scalar-relativistic MP2 run on an isolated pair of neutral As and Zr atoms, lowest electronic state found, relative to the separate atoms (remark: not checked against measurements) finished: interaction energy ΔE_int at 0.4 Å = 3923.3 eV, interaction energy ΔE_int at 0.45 Å = 2814.9 eV, interaction energy ΔE_int at 0.5 Å = 2090.5 eV, interaction energy ΔE_int at 0.6 Å = 1116.9 eV, interaction energy ΔE_int at 0.7 Å = 630.3 eV, interaction energy ΔE_int at 0.8 Å = 382.4 eV